DFT results

CoSr₄SbO₈ [Cmmm, no. 65], (110)-oriented surface; r2SCAN; surface energy 0.95 J m⁻²
Ca4Al6O12Te [I-43m], (100) surface; r2SCAN; surface energy 1.66 J m⁻²
(C₆H₁₆O₂N₂)(HI₂O₆)(IO₃) [P2₁, no. 4]; r²SCAN+rVV10; E_f -0.45 eV/atom
Th2TiAl3 [R-3m], (01-15) surface; r2SCAN; surface energy 1.59 J m⁻²
antifluorite K₂O, (110)-oriented surface; r2SCAN; surface energy 0.33 J m⁻²
AlLiK₂H₆ [R3̄m, no. 166]; the RPA on a reaction (on r²SCAN's orbitals); RPA H₂ release energy 1.03 eV per molecule
IrFe₈ [I4/mmm, no. 139]; r2SCAN; V/N 12.2 Å³/atom
ScCuSe₂ [C2/m, no. 12]; r²SCAN+rVV10; net spin moment 0.00 Bohr magnetons per atom
In₉Ir₄Tm₁₁ [Cmmm, no. 65]; r2SCAN; theoretical density 10.89 g/cm³; energy above the lowest-energy combination of other phases -56 meV atom⁻¹; total density of states (TDOS) at EF 0.46 per eV per atom
Sc5MgCo4 [R-3m]; r2SCAN; E_f -0.20 eV/atom
fluorite-type SrCl2 [Fm-3m]; diffusion Monte Carlo on cohesion (with LDA's fixed nodes, against r²SCAN); cohesive energy correction ΔE_coh from diffusion quantum Monte Carlo 0.01 eV/atom
CrF₃ [R3̄c, no. 167]; r²SCAN+rVV10; net spin moment 0.00 Bohr magnetons per atom
Y2PdSn [P21/m]; r²SCAN+rVV10; V/N 25.0 Å³/atom
Sc₂O₂S [P6₃/mmc, no. 194], (213̄0)-oriented surface; r²SCAN+rVV10; surface energy 1.35 J m⁻²
normal spinel Ga₂CoO₄, start: r²SCAN; spin-polarised G0W0 from r²SCAN; lowest empty d level relative to the conduction band minimum (G0W0 on top of r²SCAN) 1.42 eV
Al₂Sr₃O₆ [P2₁/c, no. 14]; r2SCAN; computed electronic band gap 3.73 eV; vs measured: Al2Sr3O6 (Pa-3): band gap = 6.3 eV
Zr₂Se₃ [C2/m, no. 12]; r2SCAN; shear modulus 42 GPa; elastic modulus 105 GPa
GaZnAsS [Pmn2₁, no. 31], (122)-oriented surface; r²SCAN+rVV10; surface energy 0.76 J m⁻²
NiSi₂ [Fm3̄m, no. 225], (110)-oriented surface, no spin; r2SCAN; work function 4.61 eV; vs measured: NiSi2 (Fm-3m): work function = 5.03 eV
LaZnTl [P63/mmc]; r2SCAN; computed electronic band gap 0.00 eV
C₂H₄O₂SeS [Pc, no. 7]; r²SCAN+D4; computed electronic band gap 3.35 eV
Ni₈Mg₃U [R3m, no. 160], no spin; r2SCAN; computed electronic band gap 0.00 eV
FeZrSbO6 [P42nm], (110) surface; r²SCAN+U; surface energy 1.09 J m⁻²
FeV₁₂Ge₃ [Pmmm, no. 47], (011)-oriented surface; r2SCAN; work function 4.18 eV